Calculated properties

## Sr₂TiNbO₆ [No. 123], +1.6% biaxial strain in the (100) plane
GGA-PBE results
D(E) averaged from about 0.2 eV below to about 0.2 eV above EF: 0.212 states/eV per atom
total energy per atom referenced to zero strain: 7.220 meV per atom
average in-plane normal stress (+ tensile, − compressive): 5.379 GPa

## Cs₅Sr₂Bi₃ [No. 139]
r²SCAN results
density ρ: 4.735 g/cm3
mean nearest-neighbor separation: 3.798 Å
cell parameter a: 6.035 Å
c lattice constant: 28.24 Å
average first-shell bond length around the Cs site: 4.155 Å

## K₄SnS₄ [No. 215], +0.75% biaxial strain in the (001) plane
PET-MAD-S 1.6 (machine-learned potential) results
volume per atom: 31 A^3/atom

## 3C-SiC [F-43m]
GGA-PBEsol results
electron band mass: 0.29 m₀
experimental value: electron mass = 0.31 m_e (zincblende)

## ordered Cd₀.₅Zn₀.₅Se₀.₅Te₀.₅ [No. 160]
PBE+D3 results
calculated lowest direct bandgap: 0.623 eV

## ordered AlAs₀.₅Sb₀.₅ [No. 160]
LDA results
enthalpy of formation: -0.3 eV atom⁻¹

## Ga₂AlPAs₂ [No. 156]
LDA results
volume per atom: 21 A^3/atom

## SiZr2GeO8 [Pmm2]
HSE06@PBE results
calculated bandgap: 3.1 eV

## TiMo₃N₄ [No. 187]
PET-MAD-S 1.6 (machine-learned potential) results
minimum optical phonon frequency ω_min at the Γ point (imaginary modes negative): 113.8 cm-1

## GdScTe₂ [No. 166]
GGA-PBEsol results
remark: doubtful
D(E) averaged from about 0.2 eV below to about 0.2 eV above EF: 1.031 states/eV per atom
spin polarisation of the electronic states near the Fermi level: -45.40 %

## CdZn₂S₃ [No. 156]
GGA-PBE results
electron band mass: 0.15 m₀

## NaLaSn₂S₆ [No. 123]
PET-OMat-S (machine-learned potential) results
remark: without LO-TO splitting
highest-frequency Γ mode without LO–TO splitting: 330 cm-1